Simulation summary

oxygen-vacancy–fluorine complex near the interface of an amorphous SiO2 film on amorphous InGaZnO4, depth in a-SiO2 = 5.6 Å, relative to interface 1 | HSE06 hybrid DFT (remark: one site in one model; includes a wider rearrangement of the stack; not checked against measurements) | binding energy (positive if bound) relative to interstitial F 3.8 Å into the amorphous SiO2 (Fermi level at the VBM of amorphous InGaZnO4) 1.90 eV